Calculated properties

Task: estimate the HSE06 result for Rb$_3$In$_2$I$_5$ [C2/m, no. 12].
Answer: computed minimum direct band gap 3.247 eV

Q: What does r2SCAN+D3(BJ) give for ReMoS$_3$Te [P3m1, no. 156] (at 1.5 GPa)?
A: The DOS within ~0.2 eV of E$_F$ is 0.378 states/eV per atom.